When a substitutional Sb impurity at the Fe site (Sb(Fe)) (15-fold site) in η-Fe5Si3 (1/20 substitution) is calculated with HSEsol, the density of states within about 0.4 eV of the Fermi level is 0.241 states/eV per atom, the spin polarisation near the Fermi level is -31.07 % and the largest spin moment on one atom is 2.744 μB.
We ran PET-OMat-S (machine-learned potential) on Ni7GaAs2 (I4/mmm, tetragonal) and found that its formation energy is -0.25 eV/atom.
We ran optB88-vdW on a substitutional Se impurity at the N site (Se(N)) in beta-CuCNS (P63mc, hexagonal) (1/8 substitution) and found that its net spin moment of the cell is 1 μB and its largest spin moment on one atom is 0.411 μB.
When a neutral Se vacancy (next to 3 Bi) in BiGaSe3 (P-1) (30-atom cell) is calculated with DFT-r2SCAN, the calculated widest gap near the Fermi level is 0.658 eV and the calculated gap between filled and empty levels is 0.658 eV.
When a (010) film of Tl4InI5 (about 10 Å thick) is calculated with HISS, the ionization potential is 5.41 eV.
We ran HISS on Ir3Co11 (P-6m2, hexagonal) (remark: doubtful: the cell isn't fully relaxed) and found that its density of states within about 0.4 eV of the Fermi level is 0.301 states/eV per atom, its spin polarisation near the Fermi level is -20.13 % and its largest spin moment on one atom is 2.471 μB.
When fluorite-type HgF2(110) surface (t_film = 21.5 Å) is calculated with DFT-PBEsol, the ionization potential is 7.37 eV.
We ran GFN1-xTB (tight binding) on InGa4ScN6 (Pmm2) and found that its energy of mixing from Ga5ScN6 and In5ScN6 in the Pmm2 structure is -20.90 meV/atom.
We ran DFT-HSE06 on the (001) surface of orthorhombic LaYO3 (Pnma) (11.7 Å film) and found that its ionization potential is 5.65 eV.
When Pb substituting for Al (6-fold site) in θ-Al2O3 (C2/m) (1 in 12) is calculated with B3LYP, the calculated widest gap near the Fermi level is 3.195 eV, the calculated gap between filled and empty levels is 1.416 eV, the net spin moment of the cell is 0.993 μB and the largest spin moment on one atom is 0.315 μB. Experimentally, undoped Al2O3 (θ, C2/m) has a band gap of 7.4 eV.
We ran AM05 on a substitutional La impurity at the Ba site (La(Ba)) (14-fold site) in Ba5Ag3 (P63/mcm, hexagonal) (1/20 substitution) (remark: doubtful: it includes the strain energy of another functional's geometry) and found that its substitution energy is 0.22 eV.
We ran rMS-RPBEl on a neutral O interstitial defect (O(i)) in SrAl (Cmcm, orthorhombic) (Al-rich limit, 32-atom supercell) (remark: doubtful: it includes the strain energy of another functional's geometry) and found that its formation energy is -4.65 eV.
We ran DFT-PBEsol on the (010) surface of Cs2GeSeTe (P21/m) (8.8 Å film) and found that its ionization potential is 3.18 eV.
When RaGaAs (P3m1) is calculated with DFT-PBEsol, the lowest optical phonon at the zone centre (negative if imaginary) is 91.17 cm⁻¹.
We ran r2SCAN+SOC on a neutral Rh vacancy in Rh2Cd5 (Pbam) (28-atom cell) and found that its density of states within about 0.4 eV of the Fermi level is 0.398 states/eV per atom.
We ran DFT-PBEsol on K2Au4AsPSe8 (P222, orthorhombic) and found that its formation energy is -0.28 eV/atom.
We ran BEEF-vdW on Co2Cu2Al (I4/mmm, tetragonal) and found that its density of states within about 0.2 eV of the Fermi level is 0.941 states/eV per atom, its spin polarisation near the Fermi level is -57.15 % and its largest spin moment on one atom is 0.649 μB.
When NbNi2Al(110) surface (P4/mmm, tetragonal) (t_film = 17.6 Å) is calculated with DFT-r2SCAN, the work function is 4.42 eV.
We ran DFT-HSE06 on CrSbS3(001) surface (Pnma, orthorhombic) (t_film = 12.5 Å) and found that its largest spin moment on one atom is 3.010 μB.
When a substitutional C impurity at the N site (C(N)) (site 1 of 4) in GaAl6N7 (Imm2, orthorhombic) (x_C = 14.3%) is calculated with DFT-PBEsol (remark: doubtful), the net spin moment of the cell is 0.236 μB and the largest spin moment on one atom is 0.056 μB.
We ran DFT-r2SCAN on UHg2(10-10) surface (P6/mmm, hexagonal) (t_film = 8.8 Å) and found that its work function is 4.38 eV.
We ran DFT-PBEsol on Sc2W2C3(001) surface (C2/m, monoclinic) (t_film = 5.2 Å) and found that its density of states within about 0.2 eV of the Fermi level is 0.629 states/eV per atom.
We ran DFT-r2SCAN on neutral antisite Pd on the Ag sublattice (Pd(Ag)) in V2PdAgS4 (P-3m1, trigonal) (32-atom simulation cell, with respect to the elemental phases) and found that its formation energy is -0.23 eV.
We ran DFT-PBEsol on PtAg3 (I4/mmm) and found that its bulk modulus is 153 GPa.